- Tl2CN2 (P-1): r2SCAN+rVV10 computed band gap E$_{g}$ 1.77 eV
- orthorhombic CsPbBr$_{3}$: HSE06 computed band gap E$_{g}$ 3.97 eV
- NaAl(CO$_{3}$)$_{2}$ (R$\bar{3}$): HSE06 computed band gap E$_{g}$ 6.85 eV
- CrP$_{2}$O$_{6}$ (C2/m): r2SCAN+U computed band gap E$_{g}$ 2.98 eV